At the scalar-relativistic LDA level, the isolated neutral He–Ti diatomic system (lowest state found, referenced to the free atoms) (remark: not checked against measurements) shows a two-body interaction energy at 1.2 Å separation of 4.724 eV, a two-body interaction energy at 1.3 Å separation of 2.774 eV, a two-body interaction energy at 1.4 Å separation of 1.524 eV, a two-body interaction energy at 1.5 Å separation of 0.778 eV, a two-body interaction energy at 1.6 Å separation of 0.352 eV and a two-body interaction energy at 1.8 Å separation of 0.008 eV. According to scalar-relativistic ωB97M-V, the isolated neutral Li–S diatomic system (lowest state found, referenced to the free atoms) (remark: not checked against measurements) has a two-body interaction energy at 1.2 Å separation of 6.894 eV, a two-body interaction energy at 1.3 Å separation of 3.728 eV, a two-body interaction energy at 1.4 Å separation of 1.461 eV, a two-body interaction energy at 1.5 Å separation of -0.118 eV and a two-body interaction energy at 1.6 Å separation of -1.185 eV. According to scalar-relativistic ωB97M-V, the isolated neutral He–Ne diatomic system (lowest state found, referenced to the free atoms) (remark: the same calculation in r2SCAN missed its lab check on noble gases' repulsion below 80 eV) has a two-body interaction energy at 2 Å separation of 0.122 eV, a two-body interaction energy at 2.2 Å separation of 0.044 eV and a two-body interaction energy at 2.4 Å separation of 0.014 eV. According to scalar-relativistic LDA, the isolated neutral Te–Xe diatomic system (lowest state found, referenced to the free atoms) (remark: not checked against measurements) has a two-body interaction energy at 1.4 Å separation of 72.69 eV, a two-body interaction energy at 1.5 Å separation of 50.77 eV, a two-body interaction energy at 1.6 Å separation of 35.21 eV, a two-body interaction energy at 1.8 Å separation of 16.36 eV, a two-body interaction energy at 2 Å separation of 7.113 eV and a two-body interaction energy at 2.2 Å separation of 2.779 eV. At the scalar-relativistic ωB97M-V level, the isolated neutral Sn–Hg diatomic system (lowest state found, referenced to the free atoms) (remark: not checked against measurements) shows a two-body interaction energy at 0.9 Å separation of 527.6 eV, a two-body interaction energy at 1 Å separation of 337.0 eV, a two-body interaction energy at 1.1 Å separation of 220.0 eV, a two-body interaction energy at 1.2 Å separation of 144.4 eV, a two-body interaction energy at 1.3 Å separation of 94.04 eV and a two-body interaction energy at 1.4 Å separation of 61.09 eV. According to scalar-relativistic Hartree-Fock, the isolated neutral Ba–Ir diatomic system (lowest state found, referenced to the free atoms) (remark: not checked against measurements; lacks spin-orbit coupling, which matters here) has a two-body interaction energy at 2 Å separation of 2.458 eV and a two-body interaction energy at 2.2 Å separation of 1.032 eV. At the scalar-relativistic PBE0 level, the isolated neutral Si–Rb diatomic system (lowest state found, referenced to the free atoms) (remark: not checked against measurements) shows a two-body interaction energy at 1.1 Å separation of 77.18 eV, a two-body interaction energy at 1.2 Å separation of 52.62 eV, a two-body interaction energy at 1.3 Å separation of 35.77 eV, a two-body interaction energy at 1.4 Å separation of 24.36 eV, a two-body interaction energy at 1.5 Å separation of 16.69 eV and a two-body interaction energy at 1.6 Å separation of 11.51 eV. According to scalar-relativistic CCSD(T), the isolated neutral Ca–V diatomic system (lowest state found, referenced to the free atoms) (remark: not checked against measurements; less sure, as one determinant describes the pair poorly) has a two-body interaction energy at 1.6 Å separation of 6.643 eV, a two-body interaction energy at 1.8 Å separation of 3.245 eV, a two-body interaction energy at 2 Å separation of 1.782 eV and a two-body interaction energy at 2.2 Å separation of 1.085 eV. At the scalar-relativistic MP2 level, the isolated neutral Li–Ne diatomic system (lowest state found, referenced to the free atoms) (remark: not checked against measurements) shows a two-body interaction energy at 0.05 Å separation of 6308.1 eV, a two-body interaction energy at 0.07 Å separation of 4060.1 eV, a two-body interaction energy at 0.1 Å separation of 2458.4 eV, a two-body interaction energy at 0.125 Å separation of 1746.7 eV, a two-body interaction energy at 0.15 Å separation of 1291.3 eV and a two-body interaction energy at 0.2 Å separation of 761.4 eV. According to scalar-relativistic r2SCAN, an isolated pair of neutral Cr and Lu atoms (lowest electronic state found, relative to the separate atoms) (remark: not checked against measurements) has a two-body interaction energy at 1.3 Å separation of 26.96 eV, a two-body interaction energy at 1.4 Å separation of 16.26 eV, a two-body interaction energy at 1.5 Å separation of 9.795 eV, a two-body interaction energy at 1.6 Å separation of 5.584 eV, a two-body interaction energy at 1.8 Å separation of 1.680 eV and a two-body interaction energy at 2 Å separation of 0.392 eV. At the scalar-relativistic PBE0 level, an isolated neutral Y–Y atom pair (lowest state found, referenced to the free atoms) (remark: not checked against measurements) shows a two-body interaction energy at 0.3 Å separation of 9487.9 eV, a two-body interaction energy at 0.35 Å separation of 6329.7 eV, a two-body interaction energy at 0.4 Å separation of 4445.5 eV, a two-body interaction energy at 0.45 Å separation of 3246.2 eV, a two-body interaction energy at 0.5 Å separation of 2322.2 eV and a two-body interaction energy at 0.6 Å separation of 1264.3 eV. According to scalar-relativistic r2SCAN, an isolated pair of neutral Cr and Tc atoms (lowest electronic state found, relative to the separate atoms) (remark: not checked against measurements; r2SCAN's free Tc atom has a configuration that isn't the lowest in CCSD(T)) has a two-body interaction energy at 1.5 Å separation of 2.475 eV, a two-body interaction energy at 1.6 Å separation of 0.108 eV and a two-body interaction energy at 1.8 Å separation of -1.462 eV.